Computed values

crystal & symmetry & method & electronic permittivity by r2SCAN \\
\hline
SrBi2S4 & Pnma, orthorhombic & r2SCAN & 9.22 \\
LiCl·H2O & Cmcm, orthorhombic & r2SCAN & 2.58 \\
K2GeTeS2 & C2/m & r2SCAN & 4.20 \\
RbLaS2 & R-3m, rhombohedral & r2SCAN & 4.34 \\